r2SCAN, at 300 K with vibrations gives barium yttrium oxide [Pnma, #62] a volume at 300 K with vibrations by r2SCAN of 15.76 Å³ per atom.

r2SCAN+rVV10, at 300 K with vibrations gives Sn₃In₃Zr₁₀ [P6̄2m, #189] a volume at 300 K with vibrations by r2SCAN of 22.83 Å³ per atom.